First-principles data

1. otherwise H-covered Si(001)-2×1, reaction SiH2* → Si* + H2(g) (elimination from an adsorbed fragment; the group's H leaves with one of its own H atoms) bridging neighbouring atoms of two dimers in one row (Si and Si), 2.36 nm² cell: ωB97M-V//r2SCAN+rVV10 (remark: not checked against measurements) reaction energy including product desorption 1.46 eV, reaction energy to the adsorbed products, before desorption 1.43 eV, E$_{des}$ of the gaseous product 0.03 eV
2. F⁺ fragment ion production via e⁻ + WH$_2$F → WH$_2$ + F⁺ + 2e⁻ in the gas phase: PBE0-D3(BJ)//ωB97X-D3(BJ) (remark: not checked against measurements) thermochemical threshold at 0 K 23.10 eV